Calculated properties

Q: What does GGA-PBEsol give for the band of the C-H stretch of CH3 bonded to N (the 3rd highest in wavenumber of 4 such; one mode per cell) at the reacting site after the step N-H* + Hf(NEtMe)4 → N-Hf(NEtMe)3* + HNEtMe on β-Si3N4(0001) with 6.0 NH2 and 6.0 NH per nm² (1.5 nm² cell) (remark: such values missed their lab check in r2SCAN+rVV10; the product may have lower forms)?
A: The vibrational frequency in the harmonic approximation is 2910 cm⁻¹.

Task: estimate the rev-vdW-DF2 result for the band of the Si-H stretch of SiH bonded to three Si (one mode per cell) at the reacting site before the step N-H* + SiMe3(NMe2) → N-SiMe3* + HNMe2 on (NH2 + H)/Si(100)-(2×1) with one pair on every dimer and all pairs oriented alike along the row (1.2 nm² cell).
Answer: vibrational frequency in the harmonic approximation 2047 cm⁻¹

Q: What does PBEsol at r2SCAN's lattice give for C on Si's site next to interstitial Na in alpha-quartz SiO2 (P3221) (charge +1, C1 symmetry, local vibrational mode: the highest of 5, in a phonon gap) (remark: its lab check passed, but had no case like this)?
A: The vibrational frequency in the harmonic approximation is 1004 cm⁻¹.

Task: estimate the GGA-PBEsol result for the band of the Al-O stretch of OH bonded to two Al (mixed with the motion of the slab's own bonds; one mode per cell) at the reacting site after the step O-H* + SiMe3Cl → O-SiMe3* + HCl on hydroxylated α-Al2O3(0001), with 15.3 bridging OH per nm² (1.4 nm² cell) (remark: such values missed their lab check in r2SCAN+rVV10; the product may have lower forms; less sure, as it couples to atoms that were held).
Answer: vibrational frequency in the harmonic approximation 645 cm⁻¹

Task: estimate the RPBE at r2SCAN's lattice result for the point defect C(i) in zinc blende Si0.5Ge0.5 (an ordered alloy, charge +1, C2v symmetry, local vibrational mode: the 2nd highest of 4, mainly a stretch of Ge-C).
Answer: vibrational wavenumber in the harmonic approximation using a cell with 64 sites and a single k point 682 cm⁻¹

Task: estimate the HSE06 at r2SCAN's lattice result for a nearest-neighbor C(Si)–F(C) pair in 4H-SiC (4H polytype, charge +3, Cs symmetry, local vibrational mode: the highest of 2).
Answer: vibrational frequency in the harmonic approximation 1051 cm⁻¹

Task: estimate the rev-vdW-DF2 result for the band of the O-H stretch of hydrogen-bonded OH bonded to two Hf (one mode per cell) at the reacting site after the step O-H* + HfCl4 → O-HfCl3* + HCl on HfO2(-111) (monoclinic, hydroxylated, terminal OH 2.3/nm², bridging OH 2.3/nm²) (1.3 nm² cell) (remark: such values missed their lab check in r2SCAN+rVV10; the product may have lower forms).
Answer: vibrational frequency in the harmonic approximation 2891 cm⁻¹

Q: What does HSE06 at r2SCAN's lattice give for a nearest-neighbor Be(Ga)–C(O) pair in beta-Ga2O3 (C2/m, no. 12) (charge +3, at a 6-fold site of Ga and a 4-fold site of O, C1 but nearly Cs symmetry, local vibrational mode: the 2nd highest of 3) (remark: its lab check passed, but had no case like this)?
A: The vibrational frequency in the harmonic approximation is 1323 cm⁻¹.